First-principles data

* am-InGaZnO$_4$, O atom (bonded to 2 In and 1 Ga at 1.81 to 2.10 Å), pristine, quenched model 8: r²SCAN with semicore states (remark: such values missed their lab check; a learned potential made the glass) ¹⁷O C_Q 5.67 MHz